Task: estimate the HSE06 result for Ba₄Zn₃HgAs₄ (space group P1, no. 1).
Answer: electron effective mass 0.42 mₑ

Task: estimate the PBEsol on HSE06 bands + SOC result for BeHgS2 (space group P-4m2) (remark: doubtful).
Answer: μn (directional avg., T = 300 K) 199.9 cm²/Vs, in-plane (basal) electron mobility at 300 K 189.3 cm²/Vs, electron mobility (∥ c, 300 K) 221.2 cm²/Vs, electron mobility parallel to the applied stress at 300 K 221.2 cm²/Vs, μn (⊥ stress, avg., 300 K) 189.3 cm²/Vs and one-third of the trace of the hole mobility tensor at 300 K 30.01 cm²/Vs

Task: estimate the PBEsol result for ZnB₂O₄ (space group C2/c, no. 15).
Answer: V/N 8.0 Å^3/atom

Task: estimate the HSE06 result for KNa₂TlBr₂Cl₂ (space group P2/m, no. 10).
Answer: formation energy -1.65 eV atom⁻¹

Task: estimate the r²SCAN result for Cd₄PbS₅ (space group I4/mmm, no. 139).
Answer: D_calc 6.283 g/cc, average nearest-neighbor distance 2.691 Å, unit cell dimension a 3.962 Å, length of lattice vector c 27.52 Å and average Pb-site bond length (6 nearest neighbors) 2.835 Å

Task: estimate the PBEsol result for HfNbN₂ (space group P3̄m1, no. 164).
Answer: C33 580.0 GPa, C44 145.5 GPa, isotropic Poisson ratio (VRH) 0.264, aggregate compressional wave velocity VP 6.857 km s⁻¹, polycrystalline transverse sound velocity 3.882 km s⁻¹ and θD from elastic constants 579.6 K

Task: estimate the HSE06 result for HgCdSTe (space group R3m).
Answer: formation energy -0.38 eV atom⁻¹

Task: estimate the optPBE-vdW result for MgBe₄CdTe₆ (space group P3, no. 143).
Answer: V/N 26.9 Å^3/atom

Task: estimate the PET-OMAD-S+D3(BJ) (machine-learned potential) result for MgIn₂Se₄ (space group R3̄m, no. 166) (remark: without LO-TO splitting).
Answer: highest optical phonon frequency at Γ 275 cm-1

Task: estimate the r²SCAN result for CuGeAsSe (space group R3m, no. 160).
Answer: V/N 21.7 Å^3/atom

Q: What does AM05 give for K₂SbO₃F (space group I4mm, no. 107)?
A: The calculated minimum vertical band gap is 1.764 eV.

Task: estimate the PBEsol result for Na₂TlPO₄ (space group I4̄2m, no. 121).
Answer: electron effective mass 0.65 mₑ

Task: estimate the rVV10 result for Hf2TaS3Te3 (space group P3m1).
Answer: calculated bandgap 0.00 eV

Q: What does r²SCAN give for Hg₂Cd₄S₃Se₃ (space group P3m1, no. 156)?
A: The calculated bandgap is 0.43 eV.

Q: What does PET-OMat-S (machine-learned potential) give for Rb₄KH₅ (space group R3̄m, no. 166) (-3% biaxial strain in the (0001) plane)?
A: The V/N is 25.5 Å^3/atom.

Q: What does r²SCAN give for Zr4Nb4Al3Ga (space group Amm2)?
A: The lowest zone-center optical phonon frequency (negative if imaginary) is 21.66 cm-1.

Task: estimate the HSE06 result for trigonal Cs₃Bi₂Br₉ (+3% biaxial strain in the (0001) plane).
Answer: out-of-plane strain normal to (0001) -2.092 %

Q: What does r2SCAN+D3(BJ) give for Ti₃TeSe₅ (space group P31m, no. 157)?
A: The V/N is 22.9 Å^3/atom.

Task: estimate the SG4 result for TiZr5C3 (space group R3).
Answer: mean density of states in a window of roughly ±0.2 eV centred on EF 0.702 states/eV per atom

Q: What does SCAN+rVV10 give for TeO₂ (space group Aea2, no. 41)?
A: The formation energy is -0.89 eV atom⁻¹.
Experimentally, TeO2 (P41212) has a formation enthalpy of -77.69 kcal/mol (298 K).

Q: What does Stillinger-Weber (force field) give for Cd₅SSe₃Te (space group R3m, no. 160) (at 2 GPa) (remark: without LO-TO splitting)?
A: The highest optical phonon frequency at Γ is 362 cm-1.

Q: What does PET-MAD-S 1.6 (machine-learned potential) give for Sr₂CuZn (space group R3m, no. 160) (remark: without LO-TO splitting)?
A: The highest optical phonon frequency at Γ is 168 cm-1.

Q: What does MS-B86bl give for CuGeF6 (space group P-1) (-1.5% biaxial strain in the (001) plane)?
A: The maximum spin magnetic moment on a single atom is 0.807 μ_B.

Task: estimate the AM05 result for LaAgMo₂O₈ (space group I4̄, no. 82) (at 10 GPa).
Answer: calculated minimum vertical band gap 2.174 eV